First-principles data

HSE predicts that an O monovacancy near the interface of ZnO(11-20) capped with amorphous Al2O3 (0.6 Å deep in ZnO from interface 2, site coordinated by 1 Al and 3 Zn) (remark: one site in one model) has a net spin magnetic moment in charge state 0 of 0.00 μB and a nearest Zn–Zn spacing across the vacancy for q = 0 of 2.52 angstrom. GGA-PBEsol predicts that diffusion of the pair of substitutional Co and a vacancy on Ru sites along the Σ3 (111)[1-10] symmetric tilt grain boundary in CsCl-type RuAl (remark: not checked against measurements) has a defect segregation energy, E_seg, from the RuAl bulk to the boundary (negative for attraction) of -0.98 eV.